First-principles data

Q: What does DFT (PBE) give for Zn2CdMgO4 (P3m1, No. 156) (under uniaxial strain of +2% in the [11-20] direction, other dimensions fixed)?
A: The calculated smallest direct gap is 0.568 eV.